| Formula | Symmetry | Functional | E<sub>f</sub> [eV atom⁻¹] |
|---|---|---|---|
| trigonal Zn<sub>6</sub>HgCdSe<sub>8</sub> | P3m1 | GGA-PBEsol | -0.6 |